Q: What does GGA-PBEsol give for Rh_2 cluster on the clean RuAl(110) surface (lowest heaped or upright form)?
A: The shortest Rh-Rh distance in the cluster is 2.25 angstrom, the shortest adsorbate–Ru(surface) distance is 2.39 angstrom, the sum of the Bader charges of the cluster atoms is -0.63 e, the total Hirshfeld spin moment of the cluster is 1.8 Bohr magnetons and the metal–support adhesion energy of the whole cluster, with the free cluster held in its adsorbed shape (positive if bound) is 4.63 eV.

Task: estimate the r²SCAN result for a regular As-As bond near the interface of Al2O3 on As-terminated In0.5Ga0.5As(001) (1.2 Å into the In0.5Ga0.5As from interface 1, the upper As-terminated (001) face of In0.5Ga0.5As against Al2O3, total charge 0, reaction: among the atoms of As-As + HF, a step that breaks As-As, Al-O and F-H and forms As-As, As-H, Al-F and Al-F) (remark: one path at one site in one model; a more direct path may be much lower; an end point may not be fully relaxed; the path dips below its start; not checked against measurements).
Answer: activation barrier in the forward direction 0.29 eV

Task: estimate the r²SCAN+rVV10 result for Ga-doped wurtzite Al0.67Sc0.33N with Ga on 8.33% of cation sites ((0001) film at -3% biaxial strain, one quasi-random Al28Sc16Ga4N48 cell) (remark: not checked against measurements).
Answer: static dielectric constant in the c-plane, strain-clamped 9.34 and clamped static relative permittivity along the c axis 11.25

Q: What does r²SCAN+rVV10 give for one Mg atom on free-standing monolayer 1T-PtSe2 with one Se vacancy in the upper face (where it lands from above, in a periodic sheet of 47 atoms)?
A: The ε_HOMO relative to E_vac on the atom's side is -5.28 eV and the ε_LUMO relative to E_vac on the atom's side is -4.71 eV.

Task: estimate the harmonic transition-state theory on RPBE//rev-vdW-DF2 result for the reaction cyclo[CH(SiCl)CHCHCHCH]* → cyclo[CH(Si)CHCHCHCH]* + Cl* on Si-terminated NbSi2(10-12) (remark: the barrier may be too low, as DFT didn't follow the whole path).
Answer: decadic logarithm of the forward rate coefficient in s⁻¹ at 200 °C 8.5, decadic logarithm of the forward rate coefficient in s⁻¹ at 300 °C 9.1, decadic logarithm of the forward rate coefficient in s⁻¹ at 400 °C 9.5 and log10(k_rev/s⁻¹) at 300 °C, per site at unit coverages 3.7

Task: estimate the r²SCAN with semicore states result for an O atom (bonded to 1 In, 1 Ga and 2 Zn at 1.86 to 2.22 Å) in amorphous InGaZnO4 (cooled at 270 K/ps) (defect-free, quenched sample 6) (remark: such values missed their lab check; a learned potential made the glass).
Answer: electric quadrupole coupling constant C_Q of the O-17 nucleus 3.94 MHz

Q: What does rev-vdW-DF2//PBE0-D3(BJ) give for the gas-phase reaction Ni(tmeda)Cl2 → Ni(CH3N(CH2)CH2CH2N(CH3)CH3)Cl + HCl (tmeda: tetramethylethylenediamine) (remark: not checked against measurements; a ground state's spin is unsure)?
A: The reaction enthalpy at 298 K is 189.9 kJ mol⁻¹.

Q: What does DFT-LDA give for Ba-substituted perovskite SrTiO3 (3 Ba on Sr sites per 4 formula units) (lowest arrangement found, (110) film clamped to the lattice of SrRuO3, space group Pmm2, pseudocubic axes a ≤ b) (remark: the same calculation in r2SCAN+rVV10 missed its lab check; for one orientation of the dopants; the cell is polar, so this may be a frozen ferroelectric's response; r2SCAN+rVV10 missed a lab check of how strain shifts anatase's soft mode; omits the quantum motion that keeps real SrTiO3 non-polar)?
A: The ω_soft (E ∥ a) is 164 1/cm, the soft-mode frequency (E ∥ b) is 164 1/cm, the frequency of the soft mode polarized along c is 110 1/cm, the soft-mode share of the a-axis lattice permittivity is 0.18, the soft-mode fraction of the ionic dielectric constant along b is 0.18 and the relative contribution of the soft mode to the lattice dielectric constant along c is 0.16.

Task: estimate the LAK on r²SCAN geometries result for an O atom (bonded to 3 In and 1 Ga; 2.64 Å from the defect) at an O vacancy (charge 0; the missing O was bonded to 3 In and 1 Zn; nearest metals Zn at 1.8 Å, In at 2.1 Å, In at 2.6 Å, In at 2.7 Å and Ga at 3.1 Å) in amorphous phase of In-Ga-Zn-O with 4:2:3 cation stoichiometry (remark: such values missed their lab check; a learned potential made the glass).
Answer: electric quadrupole coupling constant C_Q of the O-17 nucleus 1.53 MHz

Task: estimate the r²SCAN+rVV10 result for H2O adsorbed on a full inhibitor layer of butanal (bound by butanal → C4H7O* + ½ H2; 5.9 per nm²) on pristine Mo(110) (1.54 nm² cell) (remark: this method missed its lab check on layers' densities and losses; the reference surface relaxed to a lower form).
Answer: molecular adsorption energy (negative if bound) -0.21 eV

Task: estimate the RPBE//rev-vdW-DF2 result for CHCHCHCH adsorbed on Ru(0001) (remark: the same calculation in rev-vdW-DF2 missed its lab check).
Answer: ΔE_form (ref. CH4(g) and H2(g)) 4.43 eV

Task: estimate the one-shot HSE06 on r²SCAN+rVV10 orbitals and geometries result for a Pca2_1 HfO2 (001) slab in vacuum (6 cation layers) (polar axis c, with 4 H2O taken up on each face and 1 × (H⁺ taken off on the positive face and H⁺ added on the negative face) per 26 Å² cell) (remark: not checked against measurements; some molecules are loosely bound and turn easily; sensitive to the arrangement of H; the k-mesh can miss a band edge).
Answer: ionisation energy EI on the P+ side 7.36 eV, ionization potential of the negatively polarized surface 7.41 eV, electron affinity χ of the positively poled surface 1.20 eV, electron affinity of the negative polar surface 1.24 eV and theoretical E_gap (counting any surface states) 6.2 eV